Calculated properties

## LaYO3 in C2/m, -3% biaxial strain in the (001) plane
r²SCAN results
mh* (harmonic average over directions): 1.887 m0
E_strain: 24.69 meV per atom
mean biaxial stress (tension positive): -8.823 GPa

## 2H-CdI₂
PBE+D3(BJ) results
energy relative to the R3m phase: -1.65 meV per atom

## 2H-SiC in P63mc, +3.38% shear strain between [0001] and [1-100]
HSE06@PBE results
theoretical minimum direct band gap: 5.074 eV
experimental value: unstrained SiC (cubic, F-43m): smallest direct gap 6.0 eV (300 K)

## La₄N₃F₃ in #10, -3% biaxial strain parallel to (001)
HSEsol results
theoretical electronic band gap: 1.7 eV

## CaZn₃O₄ in #38, -1% biaxial strain parallel to (010)
r²SCAN results
remark: doubtful
mh* (harmonic average over directions): 0.844 m0

## Pb₂AsTaO₆ in #225, lattice parameters set to Pb₂ScTaO₆ values
GGA-PBE results
nearest-neighbor distance averaged over all atoms: 2.183 Å
As-site bond length averaged over the 6 nearest neighbours: 2.114 Å

## BeZnSeTe in #156, +1.5% biaxial strain parallel to (0001)
GGA-PBEsol results
mh* (harmonic average over directions): 0.293 m0
E_strain: 3.372 meV per atom
mean biaxial stress (tension positive): 1.759 GPa

## γ-MoC, [1-100]–[11-20] shear strain: +2.25%
r²SCAN results
lowest zone-center optical phonon frequency (negative if imaginary): 509.2 1/cm